Computed values

[PBEsol+D3(BJ)] BaMgIn3 in I-4m2: average DOS within approximately ±0.2 eV of the Fermi level = 0.308 states/eV per atom
[HISS+SOC] RuNi2AgAl4 in No. 123: average DOS within approximately ±0.2 eV of the Fermi level = 0.334 states/eV per atom